{"compound": "HfO6Pb2Ti", "space_group": "P4mm", "method": "PBE+U", "electron effective mass m* [m₀]": 0.33}